Simulation summary

According to r2SCAN meta-GGA, tungsten molybdenum silicide (WMo2Si6) [C222] has a C44 of 156 GPa, a C55 of 157 GPa and a C66 of 186 GPa.